{"compound": "AgSn4", "space_group": "Ccce", "method": "SevenNet-l3i5 (machine-learned potential)", "frequency of the lowest Γ-point optical mode (negative values denote imaginary frequencies) [cm-1]": 10.59}
{"compound": "Sb2S3", "system": "sheet", "method": "HSE06@PBE", "remark": "doubtful: the cells may differ in a second way, such as a distortion that only some of them made, so their differences needn't come from the stated change", "calculated band gap [eV]": 1.94}
{"compound": "V8Ge", "space_group": "I4/mmm", "system": "at the lattice parameters of Mn8Ge", "method": "DFT-PBEsol", "DOS within ~0.2 eV of EF [states/eV per atom]": 1.028}
{"compound": "SbGa3P2As2", "space_group": "Cm", "method": "PBEsol+D3(BJ)", "remark": "doubtful: it includes the strain energy of another functional's geometry", "formation energy from the elements [eV/atom]": -0.05}
{"compound": "CaSn2ZnO4", "space_group": "Imm2", "method": "SevenNet-l3i5+D3(BJ) (machine-learned potential)", "frequency of the lowest Γ-point optical mode (negative values denote imaginary frequencies) [cm-1]": 46.33}
{"compound": "TiAg3", "space_group": "P4/nmm", "method": "EAM (force field)", "C44 [GPa]": 47.27, "Hill-averaged Poisson ratio": 0.364, "polycrystalline longitudinal sound velocity [km/s]": 3.956, "transverse sound velocity vt of the polycrystalline aggregate [km/s]": 1.829, "Debye temperature from elastic wave velocities [K]": 236.7}
{"compound": "UPdAs2", "space_group": "P4/nmm", "method": "PET-OMat-S (machine-learned potential)", "volume [Å3/atom]": 19.0}
{"compound": "Zr4CoGa", "space_group": "P4/mcc", "method": "DFT-PBEsol", "volume [Å3/atom]": 18.8}
{"compound": "CrPt6Bi", "space_group": "P4/mmm", "method": "PBEsol+DMFT", "highest long-lived on-site d-electron moment in the paramagnetic (PM) phase [Bohr magnetons]": 3.909, "max. instantaneous d moment [Bohr magnetons]": 4.064}
{"compound": "trigonal Te", "method": "DFT (LDA)", "frequency of the lowest Γ-point optical mode (negative values denote imaginary frequencies) [cm-1]": 81.36}
{"compound": "CaS2", "space_group": "Pa-3", "method": "r2SCAN+D3(BJ)", "hole effective mass mh* harmonically averaged over directions [m_e]": 1.074, "Voigt–Reuss–Hill shear modulus [GPa]": 17.81, "Hill-averaged Young's modulus [GPa]": 47.89, "total-energy difference E − E_Pna21 [meV per atom]": 0.020, "Hill-averaged Poisson ratio": 0.345}
{"compound": "Pb5Se6", "space_group": "C2/m", "method": "DFT (r2SCAN)", "formation energy from the elements [eV/atom]": -0.52}
{"compound": "Cs4MgCdSn2", "space_group": "C2/m", "system": "C2/m configuration, 33% heteroatomic pairs", "method": "TM", "calculated band gap [eV]": 0.31}
{"compound": "MgZnIn4Se8", "space_group": "R3m", "method": "hybrid DFT (HSE06)", "cell parameter a [Å]": 7.993, "unit cell dimension c [Å]": 19.41, "D_calc [g/cc]": 5.478, "average nearest-neighbour interatomic distance [Å]": 2.629}
{"compound": "TlIn4I5", "space_group": "R-3m", "method": "PET-OMat-S (machine-learned potential)", "bulk modulus B0 [GPa]": 13}
{"compound": "WTi2Ge3", "space_group": "Amm2", "method": "r2SCAN+rVV10", "remark": "doubtful: it includes the strain energy of another functional's geometry", "formation energy from the elements [eV/atom]": -0.22}